## gaseous Ni(OH)(iPr-amd), name: (N,N'-diisopropylacetamidinato)(hydroxo)nickel
G0W0@ωB97X-D3(BJ)//ωB97X-D3(BJ) results
remark: not checked against measurements
ionization energy of occupied level 43, counted from the highest, degenerate levels grouped: 20.3 eV
ionization energy of occupied level 44, counted from the highest, degenerate levels grouped: 22.4 eV
ionization energy of occupied level 45, counted from the highest, degenerate levels grouped: 23.6 eV
ionization energy of occupied level 46, counted from the highest, degenerate levels grouped: 23.6 eV
ionization energy of occupied level 47, counted from the highest, degenerate levels grouped: 25.1 eV
ionization energy of occupied level 48, counted from the highest, degenerate levels grouped: 26.9 eV

## am-Ga2O3, Ga atom (bonded to 4 O at 1.80 to 1.92 Å), quenched structure 5, no defects
LAK on r2SCAN geometries results
remark: such values missed their lab check; a learned potential made the glass
⁷¹Ga QCC (C_Q): 27.7 MHz

## a 6-atom Zn cluster on bare GaAs(110), lowest form found, unreacted with the surface
DFT-PBEsol results
remark: the same calculation in r2SCAN+rVV10 missed its lab check; the flat form isn't level
binding energy per atom relative to isolated adatoms (positive = bound): 0.07 eV
reaction energy for cluster(N) → cluster(N−1) + isolated adatom, all adsorbed: 0.24 eV
formation energy per atom with respect to bulk metal: 0.55 eV
energy released per atom on forming the adsorbed cluster from free gas-phase atoms (positive if exothermic): 1.04 eV
splitting energy into 4-atom + 2-atom adsorbed clusters: 0.44 eV
splitting energy into 3-atom + 3-atom adsorbed clusters: -0.01 eV

## alpha-gallium mononitride, Sn-Mn pair (Sn_Ga–Mn_Ga), most stable configuration of each charge state
DFT-HSE06 results
remark: a doubtful electronic state; not checked against measurements
change in defect formation energy at -1.5% volumetric strain under hydrostatic deformation, charge state +1, Fermi level at the VBM: 149 meV
change in defect formation energy at +1.5% volumetric strain under hydrostatic deformation, charge state +1, Fermi level at the VBM: -144 meV
formation energy at +2% (001) biaxial strain relative to the unstrained crystal, charge state +1, Fermi level at the valence band maximum: -330 meV
E_form(ε = -1%) − E_form(ε = 0), uniaxial σ ∥ [100], q = +1, EF = EV, lowest-energy orientation: 95 meV
E_form(ε = +1%) − E_form(ε = 0), uniaxial σ ∥ [100], q = +1, EF = EV, lowest-energy orientation: -67 meV

## an O vacancy with added 2 F near the interface of monoclinic HfO2(001) on amorphous SiO2, 0.7 Å into the monoclinic HfO2 from interface 1
DFT-HSE06 results
remark: one site in one model; includes a wider rearrangement of the stack; not checked against measurements
binding energy (positive if bound) relative to 2 separate atoms of interstitial F 3.4 Å into the monoclinic HfO2 (Fermi level at the VBM of monoclinic HfO2): 7.33 eV

## BiSbTe3 in P2/m, #10, Bi-site Pt, ordered alloy
r2SCAN+rVV10 results
r_min(Pt–Te), charge state q = +1: 2.74 angstrom
Pt dopant offset from the lattice site at q = +1: 0.31 angstrom
r_min(Pt–Te), charge state q = 0: 2.72 angstrom
Pt dopant offset from the lattice site at q = 0: 0.27 angstrom
r_min(Pt–Te), charge state q = -1: 2.69 angstrom
Pt dopant offset from the lattice site at q = -1: 0.21 angstrom

## hydroxylated monoclinic HfO2(-111) surface (2.3 terminal OH/nm², 2.3 bridging OH/nm²), surface Hf atom (bonded to 5 O, and to C of the adsorbate; 1.8 Å below the adsorbate-free surface's top heavy atom) beside intact adsorbed CH2, adsorbed at a surface density of 0.76 × 10¹⁴ per cm²
r2SCAN on r2SCAN+rVV10 geometries results
remark: at best metastable, as a reacted form is lower; a bond of the surface opens
ground-state q_Bader(Hf): 2.55 e
net Bader charge of the core-ionized hafnium atom, core-hole charge included: 2.63 e

## V_O in a-In-Hf-O (In:Hf = 5:1), site-averaged, Fermi level at the conduction band minimum (n-type limit), ½O2 reference
DFT-r2SCAN results
remark: a learned potential made the glass; not checked against measurements; some of its traps are shallow in r2SCAN, and may ionise in a larger cell
charged-state formation energy (q = 0): 3.72 eV

## OsAl in Pm-3m, #221, Os-site Cu, chemical-potential range limited by precipitation of the pure elements or by vacancies forming spontaneously, without other compounds as competing phases
PBEsol on r2SCAN geometries results
remark: not checked against measurements
defect formation energy of dissolved Cu, Os-rich chemical potentials, bulk Cu reference: 0.06 eV
defect formation energy of dissolved Cu, Al-rich chemical potentials, bulk Cu reference: -0.64 eV

## Mo3Si in Pm-3n, Cu migration by the vacancy mechanism, on Mo's site, paired with a vacancy of Mo
RPBE on r2SCAN geometries results
remark: not checked against measurements
solute–vacancy binding enthalpy at 0 K (positive when the pair is bound): 0.59 eV

## amorphous Ga-Zn oxide (Ga:Zn = 1:2), Zn atom (bonded to 4 O; to 3 O without the defect; 3.23 Å from the defect) at interstitial H (charge -1; as a hydroxyl; nearest metals Zn at 2.4 Å, Zn at 2.5 Å, Zn at 2.6 Å, Zn at 2.6 Å and Ga at 3.2 Å)
DFT-r2SCAN results
remark: such values missed their lab check; a learned potential made the glass; metals trap two of the electrons, and in HSE06 such forms are almost never as stable as charge +1; includes a lasting rearrangement of the glass
C_Q(⁶⁷Zn): 38.3 MHz
EFG tensor asymmetry: 0.20

## Pt(111)/wz-Al0.67Sc0.33N(0001)/Pt(111) heterostructure under short-circuit conditions, 8 cation planes thick, ordered alloy with zigzag chains of the rarer cation, fcc Pt strained to fit the film, abrupt single-domain model, with Nb in place of the metal of the electrode's first plane at its top interface, polarized away from the top interface, at the interface that the polarization points away from
r2SCAN+rVV10 results
remark: not checked against measurements; an electrode reconstructed
distance between the film's outermost cation plane and the first electrode plane: 2.55 angstrom
first-layer buckling of the electrode: 0.07 angstrom
QTAIM charge per unit area on the closer half of the electrode: 5.27 e/nm²
mean Bader charge on the outermost nitrogen atoms of the film: -2.10 e
maximum height of the film's N atoms above its outermost cation plane: 0.84 angstrom

## surface reaction N2O_ads → N2_ads + O_ads on Rh(111) with 3.0 × 10¹⁴ cm⁻² of preadsorbed CH2CHCH2, 1.01 nm² of surface per periodic cell
r2SCAN+rVV10//rev-vdW-DF2 results
remark: the same calculation in rev-vdW-DF2 missed its lab check on clean surfaces' barriers; no saddle was found on the path; the slab's lower magnetic state isn't used
forward barrier on the proposed reaction coordinate, measured from the adsorbed reactant: 0.00 eV
proposed-path E_max relative to infinitely separated product adsorbates: 2.52 eV
barrier along the proposed path, relative to the gas-phase reactant: -0.95 eV
coverage-induced shift of the proposed path's energy maximum (vs. clean surface, gas-phase reference): -0.39 eV

## amorphous hydrogenated silicon with 10 at.% hydrogen content (simulated as H12Si108), reaction Si-H + HBr → Si-Br + H2 of one molecule with one Si-H bond, at one representative 1.5 Å bond, attacked Si with bond lengths Si–H 1.50 Å and Si–Si 2.33, 2.35 and 2.48 Å, leaving H bonded to 1 Si
PBE0-D3(BJ) on r2SCAN+rVV10 geometries results
remark: barely checked against measurements; a learned potential made the glass; probably about 0.2 eV too low, to judge by coupled cluster on molecules
activation energy relative to the molecule's lowest-energy state next to the bond: 0.07 eV

## regular Si-Si bond with added H and OH near the interface of SiO2 on Si(001) (model 3), 1.6 Å from interface 1 on the Si side
DFT-r2SCAN results
remark: one site in one model; its depth differs with its charge; this method missed its lab check
relaxed O-H bond length, charge 0: 0.972 angstrom
harmonic O-H bond-stretching frequency, q = 0: 3504 cm-1
anharmonic O–H stretch-mode frequency at charge state 0: 3230 cm-1
harmonic O-D bond-stretching wavenumber, charge state q = 0: 2551 cm-1
ν_anh(O-D), charge 0: 2406 cm-1

## one Si atom on free-standing pristine monolayer 1H-WS2
rev-vdW-DF2 on r2SCAN+rVV10 geometries results
remark: r2SCAN+rVV10 missed the one such barrier measured; bonds of the sheet break open; the atom probably desorbs more easily than it passes; assumes that the spin changes freely; partly strain, at r2SCAN+rVV10's lattice constant
penetration barrier through the sheet from the landing site: 3.31 eV

## amorphous In-Zn-O with In:Zn = 1:5, Zn atom (with a share of the trapped electrons; neighbours O at 1.96, 2.03 and 2.24 Å; nearest metal Zn at 2.52 Å; 1.94 Å from the defect) at an O vacancy holding one H (charge -1; as H on metal; the missing O was bonded to 1 In and 3 Zn; nearest metals Zn at 1.7 Å, Zn at 1.9 Å, In at 2.1 Å, Zn at 2.6 Å and Zn at 2.9 Å)
DFT-r2SCAN results
remark: not checked against measurements; a learned potential made the glass; it may ionize in a larger cell; metals trap two of the electrons, and in HSE06 such forms are almost never as stable as charge +1; without the cell's charged background, about 0.2 eV higher per unit of positive charge; with the core hole its sign may differ
initial-state Zn 1s binding energy relative to the average for zinc in the defect-free film: 0.41 eV
initial-state Zn 1s core-level binding energy shift relative to the same atom in the defect-free structure: 0.35 eV

## gaseous W(CO)4(thf), name: tetracarbonyl(tetrahydrofuran)tungsten
ωB97M-V//ωB97X-D3(BJ) results
C 2p weight in the excess-electron MO of the relaxed anion: 41 %
W 5d weight in the excess-electron MO of the relaxed anion: 24 %
O 2p weight in the excess-electron MO of the relaxed anion: 16 %
W 6s weight in the excess-electron MO of the relaxed anion: 4 %
C 2s weight in the excess-electron MO of the relaxed anion: 4 %
proportion of the additional electron's orbital in the relaxed negative ion not described by the free atoms' occupied shells: 10 %

## Ti substituted at the W position in non-crystalline Ta40W35Si25, site-averaged
PBEsol on r2SCAN geometries results
remark: not checked against measurements; a learned potential made the glass; only 1 site gave a value; sites were chosen for an easy hop of the host's atom
binding energy to a neighboring W vacancy (positive = attractive): -0.12 eV
Em into a neighbouring V_W: 2.05 eV
difference in vacancy-mediated diffusion activation energy from W self-diffusion, taken as barrier difference less vacancy binding energy: -0.56 eV

## Ru(0001), with a full layer of H in fcc hollows, O atom (in C8H21HfO4; bonded to H, C and Hf) of reacted Hf(OEt)4 (turned into C8H21HfO4 (with H from the slab, on Ru)), coverage 0.63 per nm²
RPBE ΔSCF on r2SCAN+rVV10 geometries results
remark: its lab check passed, but had no case like this; other products may be lower
O 1s core-level binding energy (CLBE, Fermi-level reference, aligned to one measured peak): 533.20 eV

## amorphous In-Ga-Zn oxide (In:Ga:Zn = 5:1:3), Zn atom (bonded to 3 O; to 4 O without the defect; 3.60 Å from the defect) at interstitial H (charge -1; as a hydroxyl; nearest metals In at 2.3 Å, Zn at 2.5 Å, In at 2.5 Å, In at 2.7 Å and Zn at 3.0 Å)
LAK on r2SCAN geometries results
remark: such values missed their lab check; a learned potential made the glass; metals trap two of the electrons, and in HSE06 such forms are almost never as stable as charge +1; includes a lasting rearrangement of the glass
C_Q(⁶⁷Zn): 19.6 MHz

## Ru(C6H6) + HF → RuH(C6H6)F (gas phase, oxidative addition)
ωB97X-D3(BJ) results
bond distance d(F–H) (reactant 2, reacting bond): 0.93 angstrom
MBO of the reacting F–H bond in reactant 2: 0.97
Hirshfeld charge on F in the second reactant: -0.22 e

## InAs (F-43m) with 6.25% of the As atoms replaced by Sn (1.1×10²¹ cm⁻³), regular array of uncharged dopant atoms, r2SCAN+rVV10-optimized cell of the undoped host, spin-orbit effects omitted
LAK on r2SCAN geometries results
remark: the same calculation in HSE06 missed its lab check; the band is ill-defined at some k-points; the mass is rough, as the band is strongly mixed
optical effective mass of the valence-band holes: 0.498 m0
Drude plasma frequency: 1.75 eV

## amorphous SiO2 with 4.1 OH per nm², reaction O-H* + O-SiHMe(OEt)* → (O)2SiHMe* + EtOH (later ligand exchange; following O-H* + SiHMe(OEt)2 → O-SiHMe(OEt)* + EtOH; the grafted Si is bonded to one O of the surface), 1.45 nm² cell
HSE06-D3(BJ)//r2SCAN+rVV10 results
remark: one patch of a glass that a learned potential made; the reference surface relaxed to a lower form
vacuum-aligned lowest empty level of the slab after reaction and purge of any gaseous product: -1.60 eV